Computed values

In experiments on Al2O3 (α, R-3c), the band gap is 8.7 eV (single crystal). PBEsol gives Al$_2$O$_3$ [No. 14] a computed widest gap near the Fermi level of 4.239 eV and a computed gap between filled and empty levels of 4.239 eV.